Simulation summary

compound; symmetry; case; theory; remark; ¹³C isotropic hyperfine parameter a_iso [MHz]; dipolar ¹³C hyperfine coupling constant T (A∥ = a_iso + 2T) [MHz]; spin-up minus spin-down electron count in the atom's Voronoi cell [electrons]
cubic diamond (C); -; S_C–S_C complex, charge -1, spin 1/2, about Cs symmetry, nucleus: C with 4 C at 1.43 to 1.60 Å and 1 S at 2.08 Å, 2.08 Å from the atom with the most spin; DD-PBE0 on HSE06 geometries; -; 43.4; 0.98; 0.015
4H-SiC; P63mc; Mg on Si's site next to Sc on Si's site, 4H polytype, charge 0, spin 3/2, on the hexagonal site of Si and the quasi-cubic site of Si, about Cs symmetry, nucleus: C with 3 Si at 1.88 to 1.89 Å and 1 Mg at 2.12 Å, 3.55 Å from the atom with the most spin; DD-PBE0 on HSE06 geometries; the ground state is unsure; 12.0; 13.9; 0.451